formula, case, functional, shortest S-Cu distance from the solute [Å], Q_Bader(S solute) [e], Voronoi polyhedral volume of the S solute atom [Å3]
S at the Σ11 (332)[11̄0] symmetric tilt grain boundary of fcc Cu, "most stable site, one solute atom per 1.20 nm²", r²SCAN, 2.23, -0.83, 10.3